Computed values

r2SCAN+rVV10 predicts that tetragonal P42/nmc ZrO₂ with Gd substituting 12.5% of the cation sites and F substituting 6.25% of the anion sites (stress-free, one quasi-random Zr28Gd4O60F4 cell) has a mean bond length of F of 2.204 Å.